Calculated properties

compound & space group & functional & result \\
\hline
Na3In(PO4)2 & No. 12 & DFT (r2SCAN) & mass per unit volume 3.74 g/cm3; energy above the convex hull of competing phases -14 meV atom⁻¹; cohesive energy 4.89 eV/atom \\
WIrSi & Pnma & DFT (r2SCAN) & mass per unit volume 15.84 g/cm3 \\